MgCa2AsP (No. 36) | hybrid DFT (HSE06) | calculated energy band gap 2.0 eV
iron tungsten oxide Fe2WO6 (No. 60) | hybrid DFT (HSE06) | calculated energy band gap 2.9 eV
AsPS3 (No. 46) | hybrid DFT (HSE06) | calculated energy band gap 2.4 eV
Li4MnF7 (P-1) | hybrid DFT (HSE06) | calculated energy band gap 3.8 eV
CoZr3S6 (R-3) | hybrid DFT (HSE06) | calculated energy band gap 0.0 eV
silver ruthenium fluoride AgRuF6 (No. 216) | DFT (r2SCAN) | calculated energy band gap 1.6 eV
Ba2LaInSe5 (Cmc21) | hybrid DFT (HSE06) | calculated energy band gap 1.9 eV
cesium lithium protactinium selenide Cs2LiPaSe4 (No. 10) | r2SCAN+rVV10 | calculated energy band gap 1.4 eV
Nb3SiS6 (No. 182) | hybrid DFT (HSE06) | calculated energy band gap 0.0 eV
KSH (No. 11) | hybrid DFT (HSE06) | calculated energy band gap 4.4 eV
barium zirconium palladium antimonide BaZrPd2Sb2 (No. 164) | hybrid DFT (HSE06) | calculated energy band gap 0.0 eV
cesium lithium uranium chloride CsLiUCl6 (No. 149) | hybrid DFT (HSE06) | calculated energy band gap 3.3 eV
Pd3CuTe (P21/m) | DFT (r2SCAN) | calculated energy band gap 0.0 eV
rubidium lanthanum plutonium selenide Rb3LaPu2Se6 (No. 12) | hybrid DFT (HSE06) | calculated energy band gap 2.0 eV
magnesium nickel oxide MgNiO2 (No. 123) | r2SCAN+U | calculated energy band gap 3.6 eV
La-Y-Pd compound La2Y3Pd2 (No. 12) | DFT (r2SCAN) | calculated energy band gap 0.0 eV
Ba-Pd-Al compound BaPd3Al2 (No. 191) | DFT (r2SCAN) | calculated energy band gap 0.0 eV
rubidium cobalt chromium chloride RbCo2CrCl8 (No. 148) | hybrid DFT (HSE06) | calculated energy band gap 3.0 eV
TlSe-type GaInSe2 (No. 140) | hybrid DFT (HSE06) | calculated energy band gap 0.0 eV
BaSiAs2 (No. 15) | hybrid DFT (HSE06) | calculated energy band gap 1.2 eV
Rb3SmHo2Te6 (C2/m) | r2SCAN+rVV10 (remark: 4f levels left out) | calculated energy band gap 1.6 eV
cesium neptunium fluoride Cs2NpF8 (No. 139) | hybrid DFT (HSE06) | calculated energy band gap 3.2 eV
V-W-Mo compound V3W2Mo3 (No. 71) | DFT (r2SCAN) | calculated energy band gap 0.0 eV
rubidium sodium gallium bromide RbNaGa2Br8 (No. 148) | hybrid DFT (HSE06) | calculated energy band gap 4.8 eV
La-Rh-Ag compound La2Rh2Ag (No. 71) | DFT (r2SCAN) | calculated energy band gap 0.0 eV
BaSr4Cu2N4 (P4/ncc) | hybrid DFT (HSE06) | calculated energy band gap 0.7 eV
Ba3AsN (Pnma) | hybrid DFT (HSE06) | calculated energy band gap 1.1 eV
FrKPo2 (P-6m2) | hybrid DFT (HSE06) | calculated energy band gap 0.6 eV
zirconium molybdenum boride ZrMoB3 (No. 63) | DFT (r2SCAN) | calculated energy band gap 0.0 eV
RhICl2 (C2/m) | hybrid DFT (HSE06) | calculated energy band gap 2.1 eV
C19H30I2N5Rh (No. 1) | hybrid DFT (HSE06) | calculated energy band gap 4.4 eV
Sr2Zn3P2O14Te2 (No. 14) | DFT (r2SCAN) | calculated energy band gap 4.4 eV